First-principles data

According to r²SCAN+rVV10, Cs3Er2NpS6 (C2/m) has a formation energy of -2.09 eV/atom.

At the r²SCAN level, InPt4Mg5 (P4/mmm) shows a formation energy of -0.77 eV/atom.

At the r²SCAN+U+rVV10 level, Fe2PbCl8 (C2/m) shows a formation energy of -1.08 eV/atom.

According to r²SCAN, Pd3RhV2 (Pmm2) has a formation energy of -0.30 eV/atom.

At the r²SCAN level, Ni2CoY3 (P4/mmm) shows a formation energy of -0.24 eV/atom.

At the r²SCAN+rVV10 level, Ga6Cs2Ge3S14 (P-3m1) shows a formation energy of -0.87 eV/atom.

According to r²SCAN, InZn3Pd4 (R-3m) has a formation energy of -0.56 eV/atom.

According to r²SCAN, Ga6Pd7Hf4 (Im-3m) has a formation energy of -0.68 eV/atom.

According to r²SCAN, IrNi2Co2 (C2/m) has a formation energy of 0.02 eV/atom.

At the r²SCAN level, Pt5Ba2Si (I4mm) shows a formation energy of -0.80 eV/atom.

According to r²SCAN, AuPtRhY (Pmmm) has a formation energy of -0.81 eV/atom.

At the r²SCAN level, Ta3Ti3N (Fd-3m) shows a formation energy of -0.31 eV/atom.

According to r²SCAN+rVV10, Sn3AgSe4 (I4/mmm) has a formation energy of -0.38 eV/atom.

According to r²SCAN, CuLuSi (P63/mmc) has a formation energy of -0.69 eV/atom.

At the r²SCAN level, VFeBeGa (F-43m) shows a formation energy of -0.12 eV/atom.

According to r²SCAN, PtTiZr2N (P4/mmm) has a formation energy of -1.27 eV/atom.